r2SCAN gives PtTiSi [F-43m, #216] (on the lattice of HfPtSi) a computed energy gap of 1.05 eV.
PBEsol predicts that Al2GaScO6 [R3, #146] (+1.5% biaxial strain in the (0001) plane) has a computed energy gap of 3.93 eV.
AM05 predicts that Nb2SrBa3O9 [P-3m1, #164] (+2% uniaxial strain along [0001], other dimensions held) has a computed energy gap of 3.02 eV.
optB88-vdW gives SnZn2GeO6 [R3, #146] (-2% biaxial strain in the (0001) plane) a computed energy gap of 1.86 eV.
LDA predicts that Sn2AuCu5 [Amm2, #38] (+1% biaxial strain in the (010) plane) has a computed energy gap of 0.00 eV.
HSE06@PBE predicts that alpha-AlAsO4 (+1.6% uniaxial strain along [0001]) has a computed energy gap of 5.67 eV.
PBE gives TiHfO4 [Pmmn, #59] (at 8 GPa) a computed energy gap of 2.30 eV. In the lab, TiHfO4 (orthorhombic, Pbcn) shows an optical gap of 3.42 eV (nanostructure, nanocrystalline sputtered film, allowed indirect transition, optical transmission).
HSE06@PBE predicts that ZnSnCd2O4 [Pmm2, #25] (-0.5% uniaxial strain along [001]) has a computed energy gap of 1.39 eV.
HSE06@PBE predicts that Li3AgH8N4 [I-4, #82] (-1.5% biaxial strain in the (001) plane) has a computed energy gap of 3.24 eV.
HSE06@PBE predicts that Sn3SiO8 [R-3, #148] (-1.5% biaxial strain in the (10-10) plane) has a computed energy gap of 2.78 eV.
HSE06 predicts that In5AlSb6 [P3m1] (on the lattice of Ga5AlSb6) has a computed energy gap of 1.21 eV.
PBE0@PBE gives Al2MgS2Se2 [C2, #5] a computed energy gap of 4.58 eV.
r²SCAN+D4 gives SiCO4 [P2_1, #4] (+2.4% biaxial strain in the (010) plane, other dimensions held) a computed energy gap of 7.09 eV.
PBE+D3(BJ) predicts that Ca3AsPO7 [I4mm, #107] has a computed energy gap of 0.00 eV.
HSE06+D3(BJ) predicts that cuprite Cu2O has a computed energy gap of 1.95 eV. As measured, Cu2O (Pn-3m) has a band gap of 2.1 eV (cuprite).
PBE0+D3(BJ)-ATM predicts that Zn2CdMg2Te5 [Imm2, #44] (+1.5% biaxial strain in the (010) plane, other dimensions held) has a computed energy gap of 2.77 eV.
LDA predicts that RbCsBr8 [Pc, #7] has a computed energy gap of 1.79 eV.
PBE gives Pb3ZrNb2O9 [Cm] a computed energy gap of 0.00 eV.
r2SCAN gives ZrHfBa2O6 [P4/mmm, #123] a computed energy gap of 3.90 eV.
AM05 gives wurtzite CdS [P63mc] a computed energy gap of 1.34 eV. When it is measured, the band gap is 2.42 eV (bulk).
LDA predicts that Sn2Ag2Ni3Pd [Pm, #6] has a computed energy gap of 0.00 eV.
HSE06 predicts that LiNaBr2 [P4/mmm, #123] has a computed energy gap of 5.75 eV.
rSCAN gives ZrGe2SiO8 [C2, #5] a computed energy gap of 4.94 eV.
PBEsol gives Ti2CaBaO6 [P4/mmm, #123] (+2.25% uniaxial strain along [100], other dimensions held) a computed energy gap of 1.70 eV.